Calculated properties

crystal	case	functional	remark	thermochemical threshold energy at 0 K [eV]
gas-phase dissociative ionization e⁻ + Mo(NtBu)2(NMe2) → Mo(NtBu)2 + NMe2⁺ + 2 e⁻	-	r2SCAN-D4//ωB97X-D3(BJ)	not checked against measurements; a ground state's spin is unsure; the ion is taken intact, though it has a lower isomer	12.11
electron-induced fragmentation of gas-phase MnS into S⁺, a neutral manganese atom and 2 outgoing electrons	-	B2GP-PLYP-D3(BJ)//ωB97X-D3(BJ)	not checked against measurements	12.92
gas-phase electron-impact dissociative ionization e + CH₂SiH₃ → SiH₂CH₂⁺ + H + 2e	parent molecule: silylmethyl radical	r2SCAN-D4//ωB97X-D3(BJ)	not checked against measurements	11.11
gas-phase electron-impact dissociative ionization e + AuCl(PF₃) → Au(PF₃)⁺ + Cl + 2e	-	PBE0-D3(BJ)//ωB97X-D3(BJ)	not checked against measurements	11.74
gas-phase dissociative electron attachment e⁻ + Si(NEt2)(OMe)3 → Si(OMe)3 + NEt2⁻	-	r2SCAN-D4//ωB97X-D3(BJ)	not checked against measurements	3.36
gas-phase dissociative electron attachment e⁻ + ZrCl2(NEt2) → ZrCl2⁻ + NEt2	-	ωB97M-V//ωB97X-D3(BJ)	not checked against measurements	2.52
electron-attachment-induced cleavage of vapor-phase C₂HCl₃ into neutral CCl₂CCl and the atomic hydrogen anion	parent molecule: trichloroethylene	r2SCAN-D4//ωB97X-D3(BJ)	not checked against measurements	3.78
electron-attachment-induced cleavage of vapor-phase W(O)H into neutral WH and the atomic oxygen anion	-	PBE0-D3(BJ)//ωB97X-D3(BJ)	not checked against measurements	5.54